Calculated properties

r2SCAN gives Fe4 Nb1 Ti1 (F-43m, #216) (remark: metallic, and in good metals electrons carry most of the heat) a bulk over shear modulus of 1.69, a longitudinal sound speed of 6.14 km/s, a transverse sound speed of 3.53 km/s, a mean sound speed of 3.92 km/s, a Debye temperature of 491 K and a minimum lattice thermal conductivity of 1.3 W/(m K).
r2SCAN predicts that Hf1 In2 Mg1 (P4/mmm, #123) has a colour CIELAB (L*) of 80, a colour CIELAB (a*) of 1, a colour CIELAB (b*) of 0.00 and a colour CIELAB (C*) of 1.
r2SCAN gives Mg1 Rh4 Sn1 Zn2 (R-3m, #166) a mean Bader charge (Mg) of 1.61 e, a mean Bader charge (Rh) of -0.80 e, a mean Bader charge (Zn) of 0.39 e and a mean Bader charge (Sn) of 0.81 e.
r2SCAN predicts that the Mössbauer hyperfine parameters of 99Ru in F6 Rh1 Ru1 (R-3, #148) has an isomer shift against Ru metal (Ru) of -0.73 mm/s, a quadrupole coupling (Ru) of 1.37 mm/s, a field gradient Vzz (Ru) of 17.7 ×10²¹ V/m² and a field gradient's asymmetry (Ru) of 0.01.
HSE06 predicts that Ce1 O5 Pu1 (C2/c, #15) has a calculated band gap of 2.28 eV.
r2SCAN+rVV10 shifted to the HSE06 gap gives C26H20N2O8 (P-1, #2) an onset of direct absorption at 1 per μm of 3.95 eV, a calculated onset above band gap of 0.26 eV, an onset of direct absorption at 10 per μm of 4.11 eV, a direct absorption at 589 nm of 0.00 per μm and an efficiency of an ideal solar cell 0.5 μm thick by direct absorption of 0.1 %.
r2SCAN predicts that As1 Pt8 (I4/mmm, #139) has a mean Bader charge (Pt) of -0.07 e and a mean Bader charge (As) of 0.55 e.
r2SCAN gives P1 Pd1 Y1 (P63/mmc, #194) a shear modulus of 49.8 GPa, a Young's modulus of 132 GPa, a Poisson ratio of 0.32, a density of 6.66 g/cm³, a hydrostatic bulk modulus of 118 GPa and a universal anisotropy index of 0.20.